Computed values

According to DFT-r2SCAN, Sc₃Ni₂Au (space group P4/mmm) has a λ at the reflectance dip of 570 nm and a reflectivity at the dip of 32 %.